[r2SCAN+rVV10 with HSE06 band edges] scheelite-type ZrGeO4(001) grown on SiO2(001) [P41212]: valence-band edge of ZrGeO4 above that of SiO2 = 0.148 eV, conduction-band edge of ZrGeO4 above that of SiO2 = -1.59 eV
[r2SCAN+rVV10 with HSE06 band edges] hexagonal MoC(10-11) contact to α-Li3N(10-10) (remark: this method failed a lab check: a barrier's change between two metals on one substrate): n-type barrier height = -0.268 eV, p-type barrier height = 2.27 eV
[r2SCAN+rVV10] tetragonal La2O2Te(101) on top of orthorhombic MoO3(100): ideal work of separation = 0.860 J m⁻², d_min (film–substrate) = 2.39 Å, interface dipole potential = -4.05 eV
[HSE06 with r2SCAN's spin-orbit shift] Mo0.5W0.5S2/HfSe2 vdW heterojunction: calculated band gap E_g of HfSe2 = 1.13 eV, calculated band gap E_g of Mo0.5W0.5S2 = 2.05 eV
[r2SCAN+rVV10] hexagonal NbSe2(0001) on top of rhombohedral Sb2Te2Se(0001): d_min (film–substrate) = 3.47 Å, interface dipole potential = 0.864 eV
[r2SCAN+rVV10] rhombohedral MoB2(10-14) on top of antifluorite K2S(111): d_min (film–substrate) = 1.90 Å, interface dipole potential = 3.04 eV
[r2SCAN+rVV10 with HSE06 band edges] fcc Al(110) contact to monoclinic LuNbO4(010) (remark: this method failed a lab check: a barrier's change between two metals on one substrate): n-type barrier height = 0.556 eV, p-type barrier height = 4.65 eV
[r2SCAN+rVV10 with HSE06 band edges] P42/mnm MgF2(101) on P42/mnm CoF2(101): valence-band edge of MgF2 above that of CoF2 = -3.06 eV, conduction-band edge of MgF2 above that of CoF2 = 1.60 eV